Sr₂LuFeO₆ (Fm3̄m) by HSEsol (remark: not the ground state) → theoretical band gap 2.14 eV